First-principles data

1. SrPtH4 (Immm), +1.12% shear strain between [001] and [100]: r²SCAN directional harmonic mean hole mass ⟨1/mh*⟩⁻¹ 0.490 mₑ, strain energy per atom 0.064 meV/atom, stress in shear 0.148 GPa
2. tetragonal MgScTi4Co6 (I4/mmm, #139): GGA-PBEsol density of electronic states g(E) within roughly 0.4 eV on either side of the Fermi level 0.790 states/eV per atom, spin polarization P close to the Fermi level 13.42 %, largest local spin magnetic moment μ_spin 0.602 μB
3. monoclinic Mn3Co2Pt3Ni4 (P2/m, #10), +2.25% shear strain between [100] and [010]: GGA-PBEsol density of electronic states g(E) within roughly 0.4 eV on either side of the Fermi level 1.262 states/eV per atom, spin polarization P close to the Fermi level 7.40 %, largest local spin magnetic moment μ_spin 3.226 μB, strain energy per atom 2.124 meV/atom, stress in shear 2.519 GPa
4. triclinic C3H5N9 (P-1, #2), +3% biaxial strain in the (001) plane: GW (G0W0 from HSE06) theoretical minimum direct band gap 7.026 eV
5. monoclinic GaSb (P2/m, #10): WC density of electronic states g(E) within roughly 0.2 eV on either side of the Fermi level 0.456 states/eV per atom, mean Fermi velocity ⟨vF⟩ 10.67 10⁵ m/s
6. La5P4Sb (C2/m), -1% biaxial strain in the (001) plane: GGA-PBEsol strain energy per atom 2.582 meV/atom, mean biaxial stress (tension positive) -1.424 GPa
7. triclinic H2InCl5 (P1, #1): HSE06+D3 electron effective mass m* 0.80 mₑ
8. hexagonal Ta5Sb (P-62m, #189): HISS+SOC density of electronic states g(E) within roughly 0.2 eV on either side of the Fermi level 0.825 states/eV per atom
9. trigonal Lu2Ge2O5 (P-3m1, #164): SG4 directional harmonic mean hole mass ⟨1/mh*⟩⁻¹ 1.585 mₑ, median optical transition energy 4.730 eV
10. Ti4NiAg (P4/mmm), -1% biaxial strain in the (110) plane: HSE density of electronic states g(E) within roughly 0.2 eV on either side of the Fermi level 0.487 states/eV per atom, strain energy per atom 1.836 meV/atom, mean biaxial stress (tension positive) -1.870 GPa
11. tetragonal FeSn2 (I4/mcm, #140), -1.6% biaxial strain in the (001) plane: GGA-PBEsol lattice constant a 6.331 Å, c-axis length 5.300 Å, density ρ 9.170 g cm⁻³, average nearest-neighbor distance ⟨dNN⟩ 2.693 Å, shortest bond length from Sn to its first coordination sphere 2.715 Å, longest Sn–neighbour distance in the first coordination sphere 3.360 Å; vs measured: unstrained FeSn2 (CuAl2 type, I4/mcm): a = 6.5, c = 5.31 Å (X-ray diffraction)
12. trigonal PbSbAsO6 (P312, #149): GGA-PBEsol ΔEf -1.4 eV/atom